tetragonal ordered Ga0.5Al0.5Sb in P-4m2 (-1% (001) biaxial strain) was studied in GGA-PBE, where its mean atomic volume equals 29.8 A^3/atom.